compound & symmetry & case & experiment & functional & remark & result \\
\hline
BaPt4Si4 & #87 & Cs_{Ba}, 1 in 4 & - & r2SCAN & - & density of states within about 0.4 eV of the Fermi level 0.207 states/eV per atom \\
Pt5Ge & C2/m & (110) surface, 13.4 Å film & - & HSE06 & - & density of states within about 0.2 eV of the Fermi level 0.522 states/eV per atom \\
Ga4Al3AsSb6 & #1 & - & - & HSE06 & - & theoretical gap between filled and empty levels 0.044 eV \\
Pt5Ni4Cu & #123 & - & - & r2SCAN+rVV10 & - & net magnetic moment 0.55 μB per atom \\
NbOI3 & #5 & - & - & HSE06 & - & theoretical widest gap near the Fermi level 1.524 eV; theoretical gap between filled and empty levels 1.524 eV \\
NiGe & - & (10-10) film, about 10 Å thick, with Pd for the outermost Ni & - & LDA & - & density of states within about 0.2 eV of the Fermi level 0.594 states/eV per atom \\
CdPo & #216 & - & a = 6.665 Å (sphalerite, 298 K), density 7.2 g/cm³ (sphalerite) & r2SCAN & - & lattice constant a 6.753 Å; density 6.933 g/cm³; mean distance to the nearest neighbour 2.924 Å; shortest distance between two atoms 2.924 Å \\
Mg2IrInO6 & R3 & Fe substituting for Ir, 1 in 4 & - & r2SCAN+rVV10 & not the ground state & net spin moment of the cell 9 μB; largest spin moment on one atom 2.484 μB \\